Computed values

MGGAC run on HfPdPb (No. 62) finished: density of electronic states g(E) within roughly 0.4 eV on either side of the Fermi level = 0.510 states/eV per atom